Calculated properties

Crystal	Space group	Case	Method	Computed bandgap [eV]
BaLi4Se3	Cmcm	-	hybrid DFT (HSE06)	3.39
Cr4Ta5	I4/mmm	-	BLYP	0.00
Hg4S3Te3Zn2	P3m1	-	SOGGA	0.00
bismuth diselenide	C2/m	+0.75% (001) biaxial strain	DFT (LDA)	0.59
Fe4Ge2IrNi	P-4m2	-	HISS	0.00
CsScTe2	P6_3/mmc	-	hybrid DFT (HSE06)	1.64
CaHf9Mg2N3	P-3m1	-	DFT (LDA)	0.00
Al2As2Ga3N3	C2	-1.5% (001) biaxial strain	HSE12	2.04
LuTl6Y	P4/mmm	-	DFT-PBEsol	0.00
C10H8Cl2CuI2N2	P-1	+1.5% uniaxial strain along [100], other dimensions held	HSEsol	2.87
Ca2Sc3Se6	C2/m	-	hybrid DFT (HSE06)	0.00
CuNaSe	Cmme	+2% (001) biaxial strain	hybrid DFT (HSE06)	2.85